Computed values

IrO5SrZn (C2/c), Ir_{Zn} (q = 0) center, 32-atom cell by MGGAC -> DOS within ~0.4 eV of EF 0.246 states/eV per atom, electron spin polarization in an energy window around EF -63.52 %, total spin magnetic moment of the cell 9 μ_B, maximum site-projected spin moment 1.293 μ_B